Calculated properties

[PBEsol] ScPb2TaO6 (space group Pmm2), Pmm2 order with 67% unlike pairs: E_form = -2.44 eV per atom
[LDA] B2 MgAu (space group Pm-3m, #221): E_form = -0.66 eV per atom